DFT results

formula & space group & system & functional & result \\
\hline
Cs₃LaBr₆ & C2/c & - & r²SCAN+rVV10 shifted to the HSE06 gap & n(0) 1.72; electronic part of the relative permittivity (εel) 2.96; real part of the complex refractive index at 589 nm 1.75; optical birefringence (λ → ∞) 0.013; optical anisotropy Δn (589 nm) 0.015; Abbe value 35 \\
LaScIr & Pnma & 193Ir Mössbauer spectrum & DFT-r2SCAN & isomer shift (IS) at the Ir site relative to Ir metal 2.42 mm/s \\
Sm₃Os & Pnma & - & DFT-r2SCAN & N(EF) 0.74 per eV per atom \\
Ni₃Pd₃Pt₂ & Immm & - & DFT-r2SCAN & average partial charge on nickel by Bader partitioning 0.35 e; average partial charge on palladium by Bader partitioning -0.16 e; average partial charge on platinum by Bader partitioning -0.28 e \\
Cu₂SeS & I4̄2d & - & DFT-r2SCAN & light transmittance τv of a 10 nm layer 87 %; hyperbolic bandwidth 0.00 eV; interband ε2 averaged over 800–2500 nm 11 \\
LaScAg₂ & P4/mmm & - & DFT-r2SCAN & wavelength at the reflectance minimum 540 nm; dip reflectance 47 % \\
Ba₄RhAsI₂ & P2/m & - & r²SCAN+rVV10 & electron density-of-states effective mass 1.3 m_0; conduction-band effective DOS at 300 K 3.9e+19 cm^-3; energy separation between the two lowest conduction bands 0.58 eV; hole effective mass mh* 2.8 m_0; hole density-of-states effective mass 3.4 m_0; effective valence band density of states (300 K) 1.6e+20 cm^-3 \\
YSc₄Se₆ & Cmcm & - & DFT-r2SCAN & average partial charge on yttrium by Bader partitioning 1.95 e; average partial charge on scandium by Bader partitioning 1.64 e; average partial charge on selenium by Bader partitioning -1.42 e \\
SrEuHf2O6 & Cmmm & - & r²SCAN shifted to the HSE06 gap & n(0) 2.01; electronic part of the relative permittivity (εel) 4.03; real part of the complex refractive index at 589 nm 2.09; optical birefringence (λ → ∞) 0.013; optical anisotropy Δn (589 nm) 0.014; optical absorption edge at 1 μm⁻¹ (direct transitions only) 2.41 eV \\
BaAgAlF₆ & P312 & - & r²SCAN shifted to the HSE06 gap & n(0) 1.46; electronic part of the relative permittivity (εel) 2.14; real part of the complex refractive index at 589 nm 1.47; optical birefringence (λ → ∞) 0.006; optical anisotropy Δn (589 nm) 0.006; Abbe value 83 \\
NbFeRuGa & F4̄3m & - & r²SCAN + spin-orbit coupling & Nb orbital magnetic moment (spin quantization axis along [1 1̄ 1]) -0.003 Bohr magnetons; Fe orbital magnetic moment (spin quantization axis along [1 1̄ 1]) 0.008 Bohr magnetons; Ru orbital magnetic moment (spin quantization axis along [1 1̄ 1]) 0.003 Bohr magnetons; Nb orbital magnetic moment (spin quantization axis along [110]) -0.001 Bohr magnetons; Fe orbital magnetic moment (spin quantization axis along [110]) 0.012 Bohr magnetons; Ru orbital magnetic moment (spin quantization axis along [110]) -0.001 Bohr magnetons \\
IrGaGe & F4̄3m & - & DFT-r2SCAN & n(Ge 4s) per atom summed over filled states 1.4; DOS-weighted average of E − EF over occupied Ge 4s states -9.05 eV; n(Ge 4p) per atom summed over filled states 2.5; DOS-weighted average of E − EF over occupied Ge 4p states -4.22 eV \\
CaY₂Al & Immm & - & DFT-r2SCAN & N(EF) 0.57 per eV per atom \\
BaScP & P4/nmm & - & r²SCAN+rVV10 & site-projected magnetic moment of Ba -0.04 Bohr magnetons; site-projected magnetic moment of Sc 0.25 Bohr magnetons \\
Cu2Au2In & C2/m & - & DFT-r2SCAN & ρ 13.3 g/cm^3 \\
CaZn & Cmcm & - & DFT-r2SCAN & ħω_p (intraband, unscreened) 5.13 eV; minimum Drude plasma frequency over polarization directions 3.72 eV; lowest bulk plasmon energy 10.63 eV; Q_LSP (−ε′/ε″) at 633 nm 1.5; solar absorptance αs (opaque) 25 %; light transmittance τv of a 10 nm layer 48 % \\